First-principles data

Formula; Method; Remark; Result
amorphous Zr34Hf33Ti33 oxide; r2SCAN with HSE06's shift; a learned potential made the glass; "computed Eg (Tauc) 4.33 eV; real part of the refractive index at 633 nm 2.209"
non-crystalline tin aluminum zinc oxide (Al/(Sn+Al+Zn) = 0.11, Zn/(Sn+Al+Zn) = 0.11); r²SCAN; a learned potential made the glass; static relative permittivity 13.6
non-crystalline lanthanum zirconium oxide (Zr/(La+Zr) = 0.2); r2SCAN with HSE06's shift; a learned potential made the glass; "computed Eg (Tauc) 5.00 eV; real part of the refractive index at 633 nm 2.093"
amorphous Hf71Y22Al7 oxide; r²SCAN; a learned potential made the glass; static relative permittivity 18.1
amorphous Sb22Ge10Sn10Se58; r²SCAN; a learned potential made the glass; static relative permittivity 28.3
non-crystalline Si0.374C0.308N0.319:H (9 at.% H, ρ = 2.686 g/cm³); r²SCAN; a learned potential made the glass; static relative permittivity 9.74
non-crystalline HfZrTaLuOx (Hf:Zr:Ta:Lu = 30:30:28:12); r2SCAN+rVV10; a learned potential made the glass; "mass per unit volume 7.865 g/cm3; elastic modulus (E) 129 GPa; average cation coordination number 6.35; avg. bond length 2.101 angstrom; E_form -3.50 eV per atom"
non-crystalline LaAlSiOx (La:Al:Si = 50:38:12); a learned potential; -; "density (d) 4.760 g/cm3; number density of atoms 67.93 atoms/nm³; average cation coordination number 5.574"